Task: estimate the MS0 result for the (001) face of HfZr$_2$CN$_2$ [#139] (slab thickness = 13.8 Å) (remark: doubtful).
Answer: WF 2.0 eV

Q: What does hybrid DFT (HSE06) give for the (10$\bar{1}$0) face of ScAuIn [#189] (slab thickness = 17.6 Å)?
A: The WF is 4.4 eV.

Task: estimate the DFT (r2SCAN) result for the (010) surface of ScMoB2 [Amm2] (4.9 Å film).
Answer: WF 3.6 eV

Task: estimate the r2SCAN+SOC result for the (100) face of ThRh$_2$B$_2$C [#139] (slab thickness = 7.7 Å).
Answer: WF 4.2 eV

Q: What does DFT (PBEsol) give for the (001) surface of Hf5C4N [I4/m] (9.2 Å film)?
A: The WF is 3.6 eV.

Q: What does mBEEF give for the (110) surface of HfTiMoNi [F-43m] (6.6 Å film)?
A: The WF is 4.3 eV.

Q: What does r2SCAN+SOC give for the (100) face of Ta$_5$Pt [#12] (slab thickness = 4.8 Å)?
A: The WF is 3.6 eV.

Q: What does hybrid DFT (HSE06) give for the (010) face of Hf$_2$S$_3$ [#12] (slab thickness = 21.2 Å)?
A: The WF is 3.9 eV.

Q: What does DFT (LDA) give for the (11-20) surface of CaYS2 [P63/mmc] (9.7 Å film)?
A: The WF is 2.8 eV.

Q: What does WC give for the (100) surface of Ta2NbGe2 [P4/mbm] (6.8 Å film)?
A: The WF is 4.6 eV.

Q: What does HISS give for a (110) slab of Mg$_4$AgIn$_5$ (thickness ~9 Å, Sn replacing the outermost In atoms)?
A: The WF is 4.0 eV.

Task: estimate the DFT (LDA) result for the (100) face of In$_5$As$_2$Sb$_3$ [#12] (slab thickness = 11.9 Å).
Answer: WF 4.5 eV

Q: What does DFT (r2SCAN) give for a (001) slab of WCr$_2$ (thickness ~13 Å, Mn replacing the outermost Cr atoms)?
A: The WF is 3.9 eV.

Task: estimate the hybrid DFT (HSE06) result for the (101) surface of MgY3Ir2 [P4/mmm] (9.9 Å film).
Answer: WF 3.5 eV

Task: estimate the hybrid DFT (HSE06) result for the (10-10) surface of Pd2NiTe6 [P-31m] (6.0 Å film).
Answer: WF 5.0 eV

Task: estimate the DFT (r2SCAN) result for the (100) face of CoSn$_2$ [#140] (slab thickness = 12.6 Å).
Answer: WF 4.4 eV

Q: What does hybrid DFT (HSE06) give for a (110) slab of Ag$_3$Cu (~8 Å slab cut parallel to {100} of the cubic parent structure, with Au occupying the outermost Ag sites)?
A: The WF is 4.6 eV.

Task: estimate the r2SCAN+rVV10 result for the (11-20) surface of Ti4NiGaN2 [P-6m2] (5.9 Å film).
Answer: WF 3.3 eV

Task: estimate the DFT (r2SCAN) result for a (001) slab of BaY$_3$Ru (~13 Å thick, indexed on the ordered crystal's axes).
Answer: WF 2.7 eV

Q: What does DFT (r2SCAN) give for the (11$\bar{2}$0) face of Ge$_3$Si$_6$C [#160] (slab thickness = 5.6 Å) (remark: doubtful: the cells may differ in a second way, such as a distortion that only some of them made, so their differences needn't come from the stated change)?
A: The WF is 5.0 eV.

Q: What does hybrid DFT (HSE06) give for the (110) surface of RuCrP2 [Pmc21] (8.1 Å film)?
A: The WF is 5.3 eV.

Task: estimate the rev-vdW-DF2 result for the (001) face of Ta$_2$Al [#141] (slab thickness = 6.5 Å).
Answer: WF 4.7 eV

Q: What does DFT (r2SCAN) give for the (10$\bar{1}$0) face of Zr$_6$VGa$_2$ [#189] (slab thickness = 13.0 Å)?
A: The WF is 3.5 eV.

Task: estimate the DFT (PBEsol) result for a (110) slab of MgSc$_2$Ir (about 9 Å thick, orientation given in the ordered crystal's axes, with ruthenium in place of the outermost iridium).
Answer: WF 3.7 eV

Task: estimate the AM05 result for a two-dimensional structure of Zn$_2$In$_2$S$_5$ (remark: doubtful).
Answer: WF 6.8 eV

Task: estimate the DFT (r2SCAN) result for the (110) face of Ti$_3$SiO [#63] (slab thickness = 11.9 Å).
Answer: WF 3.6 eV

Task: estimate the DFT (r2SCAN) result for the (11-20) surface of NbAu2Ag [R3m] (4.4 Å film).
Answer: WF 4.5 eV

Task: estimate the hybrid DFT (HSE06) result for the (110) face of Ta$_4$Ru$_3$Al [#123] (slab thickness = 8.5 Å).
Answer: WF 4.5 eV

Task: estimate the DFT (LDA) result for the (11$\bar{2}$0) face of Ba$_2$N [#166] (slab thickness = 3.9 Å).
Answer: WF 2.0 eV

Task: estimate the DFT (PBEsol) result for the (001) face of MnAu$_6$Ag$_2$ [#12] (slab thickness = 16.4 Å).
Answer: WF 4.4 eV

Q: What does HSE12 give for a (11-20) film of LaZrPd2Sb2 (about 9 Å thick (on the ordered crystal's own axes), with Lu for the outermost La)?
A: The WF is 4.1 eV.

Q: What does hybrid DFT (HSE06) give for the (11-20) surface of Zr2Se [P63/mmc] (5.2 Å film)?
A: The WF is 3.5 eV.